{"formula": "Cd2Hg4SSe2Te3", "sg": "P1", "xc": "Stillinger-Weber (force field)", "Voigt–Reuss–Hill shear modulus [GPa]": 19.36, "Young's modulus E in the Hill approximation [GPa]": 51.25, "maximum phonon frequency at Γ (simulation cell) [1/cm]": 330.1, "CdHg2S2Se–CdHg2Te2Se mixing energy (Cmc21 endmembers as reference) [meV per atom]": 7.032, "ν_VRH": 0.324, "longitudinal sound velocity v_l (polycrystalline) [km/s]": 3.180}
{"formula": "ordered In0.8Al0.2Sb", "sg": "I-4", "xc": "PET-MAD-S 1.6 (machine-learned potential)", "Voigt–Reuss–Hill shear modulus [GPa]": 21.44, "Young's modulus E in the Hill approximation [GPa]": 55.39, "elastic modulus C11 [GPa]": 68.09, "elastic modulus C12 [GPa]": 29.92, "elastic modulus C13 [GPa]": 35.06, "elastic modulus C33 [GPa]": 62.48}
{"formula": "AuCu2AsTe4", "sg": "I-42m", "xc": "PET-OMat-S (machine-learned potential)", "Voigt–Reuss–Hill shear modulus [GPa]": 14.48, "Young's modulus E in the Hill approximation [GPa]": 39.68, "elastic modulus C11 [GPa]": 65.57, "elastic modulus C12 [GPa]": 46.69, "elastic modulus C13 [GPa]": 43.79, "elastic modulus C33 [GPa]": 60.76}
{"formula": "AgGeP2", "sg": "I-42d", "xc": "MACE-MPA-0 (machine-learned potential)", "Voigt–Reuss–Hill shear modulus [GPa]": 19.95, "Young's modulus E in the Hill approximation [GPa]": 53.88, "elastic modulus C11 [GPa]": 76.97, "elastic modulus C12 [GPa]": 58.35, "elastic modulus C13 [GPa]": 49.26, "elastic modulus C33 [GPa]": 74.66}
{"formula": "LaPdSiZn2", "sg": "Imm2", "xc": "PET-OMat-S (machine-learned potential)", "Voigt–Reuss–Hill shear modulus [GPa]": 31.24, "Young's modulus E in the Hill approximation [GPa]": 83.83, "ν_VRH": 0.342, "longitudinal sound velocity v_l (polycrystalline) [km/s]": 4.307, "transverse elastic wave velocity in the polycrystal [km/s]": 2.113, "Debye temperature from elastic constants [K]": 263.9}
{"formula": "ordered ZnSe0.4Te0.6", "sg": "I-4m2", "xc": "PET-OMAD-S (machine-learned potential)", "Voigt–Reuss–Hill shear modulus [GPa]": 25.46, "Young's modulus E in the Hill approximation [GPa]": 66.03, "elastic modulus C11 [GPa]": 96.13, "elastic modulus C12 [GPa]": 24.98, "elastic modulus C13 [GPa]": 43.16, "elastic modulus C33 [GPa]": 72.50}
{"formula": "AuIn2LuO6", "sg": "P-1", "xc": "PBEsol", "Voigt–Reuss–Hill shear modulus [GPa]": 51.18, "Young's modulus E in the Hill approximation [GPa]": 136.4, "ν_VRH": 0.333, "longitudinal sound velocity v_l (polycrystalline) [km/s]": 4.720, "transverse elastic wave velocity in the polycrystal [km/s]": 2.362}
{"formula": "Al3AuCaGe2La2", "sg": "Amm2", "xc": "PET-OMat-S (machine-learned potential)", "Voigt–Reuss–Hill shear modulus [GPa]": 36.84, "Young's modulus E in the Hill approximation [GPa]": 93.19, "ν_VRH": 0.265, "longitudinal sound velocity v_l (polycrystalline) [km/s]": 4.368, "transverse elastic wave velocity in the polycrystal [km/s]": 2.470, "Debye temperature from elastic constants [K]": 289.1}
{"formula": "GeMg2P4Si", "sg": "I-4", "xc": "PET-OMat-S (machine-learned potential)", "Voigt–Reuss–Hill shear modulus [GPa]": 32.71, "Young's modulus E in the Hill approximation [GPa]": 84.34, "elastic modulus C11 [GPa]": 106.7, "elastic modulus C12 [GPa]": 47.67, "elastic modulus C13 [GPa]": 54.49, "elastic modulus C33 [GPa]": 78.69}
{"formula": "MgNiSc2", "sg": "P4/mmm", "xc": "MACE-MPA-0 (machine-learned potential)", "Voigt–Reuss–Hill shear modulus [GPa]": 29.81, "Young's modulus E in the Hill approximation [GPa]": 76.69, "elastic modulus C11 [GPa]": 112.1, "elastic modulus C12 [GPa]": 33.69, "elastic modulus C13 [GPa]": 47.88, "elastic modulus C33 [GPa]": 66.48}
{"formula": "MoNbTaW", "sg": "I4/mmm", "xc": "MACE-MPA-0 (machine-learned potential)", "Voigt–Reuss–Hill shear modulus [GPa]": 82.48, "Young's modulus E in the Hill approximation [GPa]": 224.9, "maximum phonon frequency at Γ (simulation cell) [1/cm]": 232.9, "Ta2WMo–Nb2WMo mixing energy (P4/mmm endmembers as reference) [meV per atom]": 3.912, "ν_VRH": 0.363, "longitudinal sound velocity v_l (polycrystalline) [km/s]": 5.329, "expt.": "MoNbTaW (Im-3m): Young's modulus 220 GPa (296 K, from compression stress-strain curve, compression test)"}
{"formula": "AgF6RbSi", "sg": "P312", "xc": "PBEsol", "Voigt–Reuss–Hill shear modulus [GPa]": 8.19, "Young's modulus E in the Hill approximation [GPa]": 22.17, "elastic modulus C11 [GPa]": 53.67, "elastic modulus C12 [GPa]": 41.41, "elastic modulus C13 [GPa]": 13.35}
{"formula": "K2S3SeTl2", "sg": "Fmm2", "xc": "PET-OMAD-S (machine-learned potential)", "Voigt–Reuss–Hill shear modulus [GPa]": 11.63, "Young's modulus E in the Hill approximation [GPa]": 29.82, "maximum phonon frequency at Γ (simulation cell) [1/cm]": 285.4, "KTlSe2–KTlS2 mixing energy (I4/mcm endmembers as reference) [meV per atom]": 4.154, "ν_VRH": 0.283, "longitudinal sound velocity v_l (polycrystalline) [km/s]": 2.708}
{"formula": "N4TaW3", "sg": "Amm2", "xc": "PET-OMAD-S (machine-learned potential)", "Voigt–Reuss–Hill shear modulus [GPa]": 142.4, "Young's modulus E in the Hill approximation [GPa]": 376.3, "ν_VRH": 0.322, "longitudinal sound velocity v_l (polycrystalline) [km/s]": 5.822, "transverse elastic wave velocity in the polycrystal [km/s]": 2.986, "Debye temperature from elastic constants [K]": 458.4}
{"formula": "AgHfSc2", "sg": "P4/mmm", "xc": "PBEsol", "Voigt–Reuss–Hill shear modulus [GPa]": 41.62, "Young's modulus E in the Hill approximation [GPa]": 107.3, "elastic modulus C11 [GPa]": 148.8, "elastic modulus C12 [GPa]": 37.33, "elastic modulus C13 [GPa]": 68.89, "elastic modulus C33 [GPa]": 115.0}
{"formula": "Al2KLiSi2", "sg": "P4mm", "xc": "SevenNet-0 (machine-learned potential)", "Voigt–Reuss–Hill shear modulus [GPa]": 8.53, "Young's modulus E in the Hill approximation [GPa]": 22.48, "elastic modulus C11 [GPa]": 49.10, "elastic modulus C12 [GPa]": 14.45, "elastic modulus C13 [GPa]": 10.28, "elastic modulus C33 [GPa]": 26.37}
{"formula": "B3GaP2Sb2", "sg": "Cmm2", "xc": "PET-OMAD-S (machine-learned potential)", "Voigt–Reuss–Hill shear modulus [GPa]": 64.05, "Young's modulus E in the Hill approximation [GPa]": 159.8, "ν_VRH": 0.247, "Vickers hardness predicted by an empirical model [GPa]": 9.671, "longitudinal sound velocity v_l (polycrystalline) [km/s]": 6.101, "transverse elastic wave velocity in the polycrystal [km/s]": 3.535}
{"formula": "AsInLi", "sg": "P-3m1", "xc": "PBEsol", "Voigt–Reuss–Hill shear modulus [GPa]": 27.56, "Young's modulus E in the Hill approximation [GPa]": 68.34, "elastic modulus C11 [GPa]": 83.56, "elastic modulus C12 [GPa]": 21.17, "elastic modulus C13 [GPa]": 25.04, "elastic modulus C33 [GPa]": 84.38}
{"formula": "Al4Se3S", "sg": "Cm", "xc": "PET-OMAD-S+D3(BJ) (machine-learned potential)", "Voigt–Reuss–Hill shear modulus [GPa]": 21.15, "Young's modulus E in the Hill approximation [GPa]": 53.30, "ν_VRH": 0.260}
{"formula": "AgGa2LiSe3Te", "sg": "P1", "xc": "PET-MAD-S 1.6 (machine-learned potential)", "Voigt–Reuss–Hill shear modulus [GPa]": 17.70, "Young's modulus E in the Hill approximation [GPa]": 46.59, "ν_VRH": 0.316, "longitudinal sound velocity v_l (polycrystalline) [km/s]": 3.617, "transverse elastic wave velocity in the polycrystal [km/s]": 1.876, "Debye temperature from elastic constants [K]": 212.3}
{"formula": "K2Mg2SbP", "sg": "P4mm", "case": "1 + 1 superlattice", "xc": "PBEsol", "Voigt–Reuss–Hill shear modulus [GPa]": 18.04, "Young's modulus E in the Hill approximation [GPa]": 44.30, "maximum phonon frequency at Γ (simulation cell) [1/cm]": 301.6, "ν_VRH": 0.228, "longitudinal sound velocity v_l (polycrystalline) [km/s]": 4.295, "transverse elastic wave velocity in the polycrystal [km/s]": 2.550}
{"formula": "AlGaIn3N5", "sg": "R3m", "xc": "PET-MAD-S 1.6 (machine-learned potential)", "Voigt–Reuss–Hill shear modulus [GPa]": 70.61, "Young's modulus E in the Hill approximation [GPa]": 184.1, "elastic modulus C11 [GPa]": 264.0, "elastic modulus C12 [GPa]": 102.6, "elastic modulus C13 [GPa]": 85.61, "elastic modulus C33 [GPa]": 333.0}
{"formula": "C5Mo2NbW2", "sg": "P3m1", "xc": "MACE-MPA-0 (machine-learned potential)", "Voigt–Reuss–Hill shear modulus [GPa]": 167.3, "Young's modulus E in the Hill approximation [GPa]": 441.0, "elastic modulus C11 [GPa]": 632.0, "elastic modulus C12 [GPa]": 270.5, "elastic modulus C13 [GPa]": 269.1, "elastic modulus C33 [GPa]": 773.4}
{"formula": "AcAg2BSSe3", "sg": "P1", "xc": "SevenNet-0 (machine-learned potential)", "Voigt–Reuss–Hill shear modulus [GPa]": 17.17, "Young's modulus E in the Hill approximation [GPa]": 46.12, "maximum phonon frequency at Γ (simulation cell) [1/cm]": 591.0, "AcAg2BS4–AcAg2BSe4 mixing energy (I222 endmembers as reference) [meV per atom]": 0.816, "ν_VRH": 0.343, "longitudinal sound velocity v_l (polycrystalline) [km/s]": 3.294}